Computed values

According to r2SCAN+rVV10, KRuCl₄ (No. 2) has a ⟨V_Bader⟩(K) of 21.4 Å3, a ⟨V_Bader⟩(Ru) of 13.3 Å3 and a ⟨V_Bader⟩(Cl) of 27.7 Å3.

According to r2SCAN+U, Li₂ZnMn₃O₈ (No. 198) has a ⟨V_Bader⟩(Li) of 3.0 Å3, a ⟨V_Bader⟩(Zn) of 10.6 Å3, a ⟨V_Bader⟩(Mn) of 6.6 Å3 and a ⟨V_Bader⟩(O) of 12.4 Å3.

According to r2SCAN+rVV10, BeTe (R-3m) has a ⟨V_Bader⟩(Be) of 2.9 Å3 and a ⟨V_Bader⟩(Te) of 47.1 Å3.

At the r2SCAN+rVV10 level, SrCaLa₂S₄ (No. 10) shows a ⟨V_Bader⟩(Sr) of 18.0 Å3, a ⟨V_Bader⟩(Ca) of 13.8 Å3, a ⟨V_Bader⟩(La) of 22.7 Å3 and a ⟨V_Bader⟩(S) of 30.8 Å3.

According to r²SCAN, thulium sesquisulfide (No. 62) has a ⟨V_Bader⟩(Tm) of 14.1 Å3 and a ⟨V_Bader⟩(S) of 24.9 Å3.

According to r2SCAN+rVV10, Sn₆AsTe₃Se₂ (No. 12) has a ⟨V_Bader⟩(Sn) of 24.2 Å3, a ⟨V_Bader⟩(As) of 27.9 Å3, a ⟨V_Bader⟩(Te) of 35.9 Å3 and a ⟨V_Bader⟩(Se) of 29.8 Å3.

At the r²SCAN level, ThIr (No. 63) shows a ⟨V_Bader⟩(Th) of 21.3 Å3 and a ⟨V_Bader⟩(Ir) of 25.6 Å3.

According to r²SCAN, BaFe₄B₄ (No. 86) has a ⟨V_Bader⟩(Ba) of 21.0 Å3, a ⟨V_Bader⟩(Fe) of 10.8 Å3 and a ⟨V_Bader⟩(B) of 10.3 Å3.

According to r²SCAN, Ca13Rh2 (P-1) has a ⟨V_Bader⟩(Ca) of 31.8 Å3 and a ⟨V_Bader⟩(Rh) of 72.8 Å3.

According to r²SCAN, Ba₂Sr₅ (No. 12) has a ⟨V_Bader⟩(Ba) of 52.9 Å3 and a ⟨V_Bader⟩(Sr) of 60.5 Å3.

According to r2SCAN+rVV10, PbYb₂S₄ (No. 62) has a ⟨V_Bader⟩(Pb) of 26.2 Å3, a ⟨V_Bader⟩(Yb) of 15.4 Å3 and a ⟨V_Bader⟩(S) of 28.2 Å3.

According to r²SCAN, YAg₂Al (No. 225) has a ⟨V_Bader⟩(Y) of 14.9 Å3, a ⟨V_Bader⟩(Ag) of 23.4 Å3 and a ⟨V_Bader⟩(Al) of 17.0 Å3.

According to r²SCAN, spinel MgSc2Se4 (Fd-3m) has a ⟨V_Bader⟩(Mg) of 7.0 Å3, a ⟨V_Bader⟩(Sc) of 10.8 Å3 and a ⟨V_Bader⟩(Se) of 36.5 Å3.

According to r²SCAN, La₂TcPt₃Si₄ (No. 115) has a ⟨V_Bader⟩(La) of 20.0 Å3, a ⟨V_Bader⟩(Tc) of 18.9 Å3, a ⟨V_Bader⟩(Pt) of 23.7 Å3 and a ⟨V_Bader⟩(Si) of 12.9 Å3.

At the r2SCAN+rVV10 level, RbCmS4 (P4/nbm) shows a ⟨V_Bader⟩(Rb) of 27.8 Å3, a mean Bader volume per curium atom of 18.7 Å3 and a ⟨V_Bader⟩(S) of 25.3 Å3.

At the r²SCAN level, Sc₂BiAs (No. 194) shows a ⟨V_Bader⟩(Sc) of 11.9 Å3, a ⟨V_Bader⟩(Bi) of 38.7 Å3 and a ⟨V_Bader⟩(As) of 32.4 Å3.